DFT results

Crystal, Symmetry, Functional, Computed band gap [eV]
monoclinic Cu4MgCaSi2Se6Te2, Cm, HSE06, 1.82